Calculated properties

| crystal | system | method | remark | result |
|---|---|---|---|---|
| elemental silicon-I | S–O complex (S_Si–O_i), charge 0, Cs symmetry, atom: the defect's O, with 2 Si as neighbours | DFT (r2SCAN) | - | ∠(Si–O–Si) 173 degrees |
| Ti-substituted Al0.75Sc0.25N in the zinc blende structure, 12.5% of cation sites, charge-balanced by empty cation sites (4.17% of cation sites) | cell and ions relaxed to zero stress, single Al28Sc12Ti6N48 SQS cell | DFT-PBEsol | not checked against measurements | cell length a 4.536 Å |
| lone W adatom on 1.5% biaxially compressed Ta(110) | - | r²SCAN+rVV10 | - | shortest adatom–Ta bond length at the global-minimum site 2.48 Å; adatom z coordinate at its ground-state site, with the clean surface's topmost atom at z = 0 1.70 Å; Bader charge at the lowest-energy site -0.65 e; absolute Hirshfeld spin moment of the adatom at its most stable site 0.00 μB |
| SiO2(101) surface in the α-cristobalite phase with a silanol number of 4.9 OH/nm² (single silanols) | etch step (*O)3SiF + COF2(g) → (*O)2SiF2 + *OCOF (COF2 breaking the Si-O back bond), 1.63 nm² slab model | transition-state theory on rev-vdW-DF2//r²SCAN+rVV10 | r2SCAN+rVV10 missed its lab check on barriers | log10 of the forward rate per vacant site (s⁻¹) from the gas at a reactant partial pressure of 1 Torr and 25 °C -23.8; log10 of the forward rate per vacant site (s⁻¹) from the gas at a reactant partial pressure of 1 Torr and 250 °C -13.3; log10 of the forward rate per vacant site (s⁻¹) from the gas at a reactant partial pressure of 1 Torr and 600 °C -7.5; log10 k (k in s⁻¹, reaction from the adsorbed state, 25 °C) -19.0; log10 k (k in s⁻¹, reaction from the adsorbed state, 250 °C) -6.0; log10 k (k in s⁻¹, reaction from the adsorbed state, 600 °C) 1.0 |
| reaction CFClBrI⁺(g) → CFBrI⁺(g) + Cl(g) | - | ωB97M-V//ωB97X-D3(BJ) | not checked against measurements | energy change on dissociation at 0 K 1.24 eV |
| In-Zn-O in the amorphous phase (In:Zn at. ratio 1:5) | random atom, pristine | LAK ΔSCF on r²SCAN geometries | not checked against measurements; a learned potential made the glass | In 3d core-level shift (CLS) averaged over 4 sites and referenced to the mean In binding energy in the defect-free film -0.29 eV; In 3d binding energy minus its mean over In atoms in the defect-free film, lowest of 4 sites -0.57 eV; In 3d core-level binding energy shift relative to the In average in the defect-free film (maximum over 4 sites) -0.13 eV; In 3d XPS BE shift variability between sites (1 SD, n = 4) 0.20 eV; O 1s core-level shift (CLS) averaged over 16 sites and referenced to the mean O binding energy in the defect-free film 0.02 eV; O 1s binding energy minus its mean over O atoms in the defect-free film, lowest of 16 sites -0.56 eV |
| gas-phase silylation TiCpCl3 + Si2H6 → Ti(SiH3)CpCl2 + SiH3Cl | - | transition-state theory with Eckart tunneling on PW6B95-D3(BJ)//ωB97X-D3(BJ) | not checked against measurements | log₁₀ of the rate coefficient in cm³ molecule⁻¹ s⁻¹ at 100 °C in the high-pressure limit -40.4; log₁₀ of the rate coefficient in cm³ molecule⁻¹ s⁻¹ at 200 °C in the high-pressure limit -35.3; log₁₀ of the rate coefficient in cm³ molecule⁻¹ s⁻¹ at 300 °C in the high-pressure limit -31.9; log₁₀ of the rate coefficient in cm³ molecule⁻¹ s⁻¹ at 400 °C in the high-pressure limit -29.4 |
| single Ba atom inserted into an amorphous SiN:H network with 20 at.% H | cell average, taking the minimum-energy configuration from each cell | r²SCAN+rVV10 on r²SCAN geometries | not checked against measurements; the glass is a bond-switching model; the guest binds to a flaw of the glass in some cells | charge-state transition level (0/2+) referenced to the VBM 1.75 eV |